Calculated properties

crystal; system; method; remark; relative energy with respect to the polar structure [meV per 10-atom cell]
CuInP₂Se₆ (monolayer, CuInP₂S₆-type); at -1% biaxial strain, in a form with no polar shift, on the polar form's lattice; HSE06 on r2SCAN+rVV10 geometries; not checked against measurements; 75.13